First-principles data

As measured, Nd2Ti2O7 (P21/m) has a density of 5850 kg/m³, or 5.85 g/cm³. monoclinic neodymium dititanate (P21) was studied in r2SCAN meta-GGA, where its density equals 6.04 g/cm^3 and its decomposition energy ΔE_d (compound minus competing phases) equals -31 meV per atom. Within r2SCAN meta-GGA, hexagonal ScNb3O6 (P6322) is found to have a density of 5.77 g/cm^3, a decomposition energy ΔE_d (compound minus competing phases) of 13 meV per atom and an energy of cohesion of 6.97 eV atom⁻¹.